Cs2I5Br (space group P21/m) by G0W0 with spin-orbit coupling → theoretical bandgap 3.4 eV
Bi13Ni4I6 (space group P2/m) by r2SCAN+rVV10 → formation enthalpy -0.2 eV per atom
Hf7O10F8 (space group P21/m) by hybrid DFT (HSE06) → formation enthalpy -3.7 eV per atom
TiTaH3 (space group P4/nmm) by DFT (r2SCAN) → theoretical density 9.16 g/cm^3, cohesive energy per atom 4.33 eV per atom, D(EF) 0.205 per eV per atom
SnIrMgLi (space group F-43m) by DFT (r2SCAN) → formation enthalpy -0.5 eV per atom
ZrMgY2Sb2 (space group P-4m2) by DFT (r2SCAN) → formation enthalpy -0.9 eV per atom
CuAsCl (space group P-3m1) by DFT (r2SCAN) → average volume per atom 21 A^3/atom
BePd3 (space group P4/mmm) by DFT (PBEsol) → room-temperature resistivity 5 micro-ohm cm
ordered Sn0.5Ge0.5S (space group R3m) by DFT (r2SCAN) → formation enthalpy -0.3 eV per atom
CoNaCs2F6 (space group Fm-3m) by r2SCAN+rVV10 → maximum on-site magnetic moment 3.08 μB, saturation magnetisation μ_0M_s 0.00 T, ferromagnetic stabilization energy relative to the lowest competing magnetic order -1 meV per magnetic atom
Re2NaO6 (space group Fm-3m) by DFT (r2SCAN) → r2SCAN resistivity of a square wire of width 8 nm at 300 K 10.7 micro-ohm cm
molybdenum diphosphide (MoP2) (space group P6_3/mmc) by DFT (r2SCAN) → formation enthalpy -0.5 eV per atom